Computed values

[r2SCANh] In3AlP3Sb (Amm2, #38): theoretical Eg^dir = 1.021 eV